First-principles data

ωB97M(2)//PBE0-D3(BJ) gives the gas-phase reaction TiCl4 + HF → TiFCl3 + HCl (remark: not checked against measurements) a molar enthalpy of reaction, Δ_rH_m, at 298 K of -20.9 kJ mol⁻¹. optB88-vdW//rev-vdW-DF2 predicts that the reaction MoHCp(CO)* → MoCp(CO)* + H* on Mo(110) (remark: the same calculation in rev-vdW-DF2 missed its lab check) has an activation energy from the adsorbed reactant of 0.40 eV. scalar-relativistic r²SCAN gives an isolated neutral Mn–I atom pair (iodine projectile, manganese target at rest, energies in the laboratory system, classical scattering by the repulsive branch of the lowest state identified) (remark: not checked against measurements) a Sn at 331 eV of 642 eV Å², a Sn at 993 eV of 1190 eV Å², a Sn at 3310 eV of 2090 eV Å² and a Sn at 9930 eV of 3300 eV Å². r²SCAN predicts that the B_Si-C_O complex in alpha-quartz SiO2 (P3221) (charge 0, C1 symmetry, local vibrational mode: the 3rd highest of 3, in a phonon gap) (remark: may lie within the host's longitudinal optical band) has a modal KE fraction (nearby Si, higher value of 2) of 0.23, a mode kinetic energy fraction on O at 1.36 Å from the defect's B of 0.18, a mode kinetic energy fraction on O at 1.35 Å from the defect's B of 0.16, a modal KE fraction (nearby Si, lower value of 2) of 0.15, a fractional contribution of the defect's boron atom to the kinetic energy of the mode of 0.14 and a fractional contribution of the defect's carbon atom to the kinetic energy of the mode of 0.02. RPA@PBEsol//r²SCAN+rVV10 gives AlMe3 adsorbed on hydroxylated wurtzite ZnO(10-10), with 3.0 terminal OH, 3.0 bridging OH and 3.0 H2O per nm² (coverage 0.75 per nm², intact) (remark: not checked against measurements; counts from the monomer, though the vapour can be largely dimers; a bond of the surface opens) an adsorption energy, negative when adsorption is favourable of -1.30 eV. r²SCAN-D4//ωB97X-D3(BJ) predicts that the gas-phase dissociative ionization e⁻ + TaF4(OtBu) → TaF4 + OtBu⁺ (rearranged) + 2 e⁻ (remark: not checked against measurements) has a thermochemical onset at 0 K of 10.64 eV. ωB97X-D3(BJ) gives the gas-phase reaction HfCl4 + Si(OH)2(OSiH3)2 → Hf(OSi(OH)(OSiH3)2)Cl3 + HCl (second reactant: a molecular model of a geminal silanol; surface modeled: silica) (remark: the new group bends back onto the metal, which a surface may not allow) a reaction entropy change ΔS at 298 K and a pressure of 1 bar of -41.2 J/(mol K) and a zero-point energy difference (products minus reactants) of -7.8 kJ mol⁻¹. r²SCAN predicts that N on O's site in amorphous InGaZnO4 (cooled at 3 K/ps) (at an O site originally bonded to Ga at 1.82 Å, Zn at 1.91 Å, In at 2.07 Å) (remark: a learned potential made the glass; not checked against measurements, and a related check on crystals missed; a single hole may be bound too weakly; one site in one model; in a larger cell the conduction band may take its electrons) has an E_CBM - E(0/-) of 0.00 eV and an acceptor ionization energy (0/-) of 1.44 eV. optB88-vdW on rev-vdW-DF2 geometries predicts that an ordered monolayer of the carboxylic acid C11H5F17O2 (R-COOH → RCOO* + ½ H2, R = 1H,1H,2H,2H-perfluorodecyl) on pristine Cu(100) (molecular coverage 3.16 nm⁻², 1 per periodic cell) (remark: not checked against measurements) has a reaction energy per molecule relative to the uncoated surface and gas-phase molecules (negative = favorable) of -1.98 eV. HSE06//r²SCAN+rVV10 predicts that chlorinated rutile TiO2(110), with 2.6 terminal Cl and 2.6 bridging Cl per nm² (remark: a thin slab's edges, which may be those of its other face) has a valence band maximum relative to vacuum of -8.81 eV. r²SCAN+rVV10//rev-vdW-DF2 predicts that the reaction CH3C(C)CH* + O* → CH2C(C)CH* + OH* on Ru(10-15) (remark: the same calculation in rev-vdW-DF2 missed its lab check) has an activation energy Ea (reference: reactants adsorbed separately) of 1.53 eV. CCSD(T)//PBE0-D3(BJ) predicts that the gas-phase reaction AlHF2 → AlHF + F (remark: not checked against measurements) has a ΔH_diss(298 K) of the bond of 661.7 kJ mol⁻¹. r²SCAN+rVV10 gives an unsupported (-101) nanosheet comprising 8 cationic layers of m-HfO2 (P21/c) (2×1 surface cell, no adsorbates) (remark: not checked against measurements) an average bond length of 2-fold coordinated surface O of 2.01 Å, an average Bader charge on surface O atoms bonded to 2 cations of -1.27 e, an average bond length of 3-fold coordinated surface O of 2.11 Å and an average Bader charge on surface O atoms bonded to 3 cations of -1.30 e. r²SCAN on HSE06 geometries gives the v_C-H_i complex in cubic diamond (C) (charge 0, spin 3/2, about C3v symmetry, nucleus: C with 4 C at 1.53 to 1.55 Å, 2.39 Å from the atom with the most spin, mean of 9 alike) (remark: a state with opposed spins is lower; not HSE06's ground state) a N↑ − N↓ in the atom's Voronoi cell of 0.044 electrons. RPBE//r²SCAN+rVV10 predicts that the reaction SiH3* → SiH2* + H* (decomposition of an adsorbed fragment; the group's H moves to a surface Si atom that is three or more bonds from its site, and its Si atom bonds to a surface Si atom that is bonded to its site) at the two atoms of one dimer (Si-SiH3 and Si-H) on otherwise clean Si(001)-2×1, with one Ge atom just under the site (2.36 nm² cell) (remark: not checked against measurements; a bare dimer is flat rather than buckled in some state; other bonds change too; the product isn't quite the equation's) has a ΔE_rxn of 1.03 eV. r²SCAN+rVV10 predicts that vacant O site near the boundary between non-crystalline Al2O3 and non-crystalline InGaZn4O7 (0.2 Å into the amorphous Al2O3 from interface 1, total charge 0, reaction: the O vacancy + H2 → 2 H on its cations) (remark: one path at one site in one model; not checked against measurements) has a ΔEIS vs. neutral site + H2(g) of 0.71 eV, an energy of the transition state with respect to the neutral site plus free H2 of 1.33 eV and a final-state energy on the reaction path, measured from the unreacted neutral site and isolated H2 of -0.09 eV. r²SCAN predicts that a Ga atom (bonded to 5 O; 3.78 Å from the defect) at interstitial H (charge -1; as H on metal; nearest metals Ga at 1.5 Å, Ga at 1.8 Å, Ga at 3.0 Å, Ga at 3.1 Å and Ga at 3.2 Å) in amorphous Ga-Zn oxide (Ga:Zn = 5:1) (remark: not checked against measurements; a learned potential made the glass; usually not the lowest form at this charge; without the cell's charged background, about 0.2 eV higher per unit of positive charge; with the core hole its sign may differ) has an initial-state Ga 1s core-level binding energy shift relative to the Ga average in the defect-free film of -0.29 eV and a Ga 1s binding energy shift in the initial-state approximation, relative to the same atom without the defect of -0.09 eV. r²SCAN predicts that interstitial O in amorphous Ga-Zn oxide (Ga:Zn = 1:2) (charge -1, with O bonded to Ga at 1.86 Å, Zn at 1.93 Å) (remark: a learned potential made the glass; a lower form of another sort isn't counted) has a net Bader charge of that oxygen atom of -1.02 e. transition-state theory on optB88-vdW//r²SCAN+rVV10 predicts that the reaction Mo(MeCp)(CO)2(NO) → Mo(CO)2(NO)* + MeCp* (opening one of the surface's Si-Si bonds; Mo(MeCp)(CO)2(NO) = dicarbonyl(methylcyclopentadienyl)(nitrosyl)molybdenum) on dimerized Si(100)-(2×1) surface saturated with one H atom per dimer atom (1.18 nm² periodic slab, gas held at 10 Pa) (remark: r2SCAN+rVV10 missed its lab check on sticking probabilities; a lower path may exist; the product can fall back, so it assumes a further step that takes 1 s; with estimated vibrations) has a common logarithm of the net per-site reaction rate in s⁻¹ at 150 °C, competition from other reactions ignored of -32.4, a common logarithm of the net per-site reaction rate in s⁻¹ at 250 °C, competition from other reactions ignored of -28.9, a common logarithm of the net per-site reaction rate in s⁻¹ at 350 °C, competition from other reactions ignored of -26.5 and a common logarithm of the net per-site reaction rate in s⁻¹ at 450 °C, competition from other reactions ignored of -24.8. TASK on r²SCAN geometries predicts that Fd-3m Ge with [P_Ge] = 1.4×10²¹ cm⁻³ (3.12% of lattice sites) (neutral dopants in a periodic supercell, undoped r2SCAN lattice parameters, without SOC, CBM taken at L) (remark: not checked against measurements; the Fermi level is uncertain; the sampled k-points may miss some valleys) has an EF − EC of 0.549 eV. r²SCAN + Boltzmann transport with a constant mean free path gives GaNi2 (P63/mmc) (r2SCAN lattice parameters and atomic positions) (remark: this method missed its lab check; the lattice has imaginary phonons at 295 K in one or more functionals; the bands' parts of the mean Hall coefficient nearly cancel, so unequal scattering could change even its sign; so anisotropic that a polycrystal's value can lie far from the mean) an apparent Hall density at T = 295 K based on the magnitude of the average RH of 18.7 ×10²² cm⁻³ and a carrier Hall mobility normalised to a mean free path of 1 nm at 295 K of 0.284 cm² V⁻¹ s⁻¹. r²SCAN+rVV10 gives polar orthorhombic (Pca21) Hf0.5Zr0.5O2 (clamped to the polar phase's (111) plane at +1% biaxial strain, in its own lowest orientation, one quasi-random Hf16Zr16O64 cell) an effective coordination of Hf atoms of 6.8, a mean bond length at Hf sites of 2.139 Å, an effective coordination of Zr atoms of 6.7, a mean bond length at Zr sites of 2.151 Å, an effective coordination of O atoms of 3.4 and a mean bond length at O sites of 2.144 Å. ωB97X-D3(BJ) predicts that the reactant complex of the gas-phase oxidative addition Ir(C2H4)Cp + HCl → IrH(C2H4)CpCl (S = 0) has a chlorine–hydrogen distance for the bond that the reaction cleaves of 1.29 Å, a Cl-H Mayer bond order (bond broken by the reaction) of 0.93, a r_Ir–Cl (bond formed during the reaction) of 2.41 Å, a Mayer bond order of the Ir–Cl bond formed in the reaction of 0.44, a r_Ir–H (bond formed during the reaction) of 3.02 Å and a Mayer bond order of the Ir–H bond formed in the reaction of 0.00. r²SCAN ΔSCF on r²SCAN+rVV10 geometries gives an O atom (bonded to N, and to Al of the surface) of intact adsorbed N2O on amorphous Al2O3 with 7.2 F per nm² (coverage 0.90 per nm²) (remark: its lab check passed, but had no case like this; one small patch, and a learned potential made the glass; the surface is metastable, as it has a lower form) an O 1s binding energy (referenced to the vacuum level of the adsorbate-free surface, calibrated to one measured line) of 542.79 eV, a XPS chemical shift of O 1s from the substrate component of 5.07 eV, an O 1s CLS in the initial-state approximation, relative to the substrate peak of 3.83 eV and a final-state (screening) contribution to the O 1s binding energy shift from the substrate line of 1.24 eV.